First-principles data

Crystal; Method; Remark; Closest Ir separation at the energetically most favourable adsorption site [angstrom]; had at the global-minimum site (zero at the clean surface's outermost atom) [angstrom]; Bader charge q in the most favorable site [e]; abs(μ_spin) on the adatom (Hirshfeld, lowest site) [μB]
single Mo adatom on Ir(111) covered by one pseudomorphic Cu layer; r2SCAN+rVV10; "the adatom is metastable, as it's lower once it enters or rearranges the surface; it's partly embedded in the top layer; the added element's arrangement is assumed"; 2.27; 0.20; 0.74; 0.00